Calculated properties

Within LDA, monoclinic SbAlB$_2$P$_4$ (space group Pm) is found to have a volume per atom of 16.1 Å³ per atom. cubic Mg-Sc-Ir-Rh compound MgScIrRh (space group F-43m) was studied in SevenNet-l3i5 (machine-learned potential), where its volume per atom equals 16.1 Å³ per atom. Within PBEsol+SOC, monoclinic ordered Ge$_{0.125}$Si$_{0.875}$ (space group Cm) is found to have a volume per atom of 20.3 Å³ per atom. trigonal titanium nitride Ti$_6$N (space group P-31m) was studied in r2SCAN-L, where its volume per atom equals 15.4 Å³ per atom.